DFT results

With PET-OMat-S (machine-learned potential), we obtain for Fe9Zn2Cd (Cmmm) a Hill-averaged shear modulus GH of 100.2 GPa, an E_Hill of 251.3 GPa, a maximum phonon frequency at Γ (simulation cell) of 269.1 cm⁻¹, a VRH Poisson's ratio of 0.254, a longitudinal wave velocity of the polycrystalline aggregate of 5.822 km/s and a transverse sound velocity vt of the polycrystalline aggregate of 3.341 km/s.

With PET-OMAD-S+D3(BJ) (machine-learned potential), we obtain for Rb2HSeI (P21/m, monoclinic) (remark: doubtful: it relaxed to a cell whose proportions differ from the given one's by over 8%) a Hill-averaged shear modulus GH of 5.17 GPa, an E_Hill of 13.49 GPa, a VRH Poisson's ratio of 0.305, a longitudinal wave velocity of the polycrystalline aggregate of 2.159 km/s, a transverse sound velocity vt of the polycrystalline aggregate of 1.143 km/s and a Debye temperature from elastic wave velocities of 120.2 K.